Computed values

According to BLYP, Hg3SeTe2 in No. 119 has a lowest Γ-point phonon frequency excluding acoustic modes (imaginary reported as negative) of 19.03 cm-1. At the PET-OMat-S (machine-learned potential) level, Li2InGaTe4 (lithium indium gallium telluride) in No. 82 shows a modulus of rigidity (Hill average) of 12.11 GPa, a VRH Young's modulus of 31.23 GPa, an elastic stiffness constant C11 of 34.65 GPa, an elastic stiffness constant C12 of 18.19 GPa, an elastic stiffness constant C13 of 20.00 GPa and an elastic stiffness constant C33 of 37.08 GPa. According to r2SCAN, α-PbO2-type stannic oxide in No. 60 has a longest O–neighbour distance in the first coordination sphere of 2.107 Å. According to DSH, LaSc2In3N6 (lanthanum scandium indium nitride) in No. 156 has a calculated band gap Eg of 1.60 eV.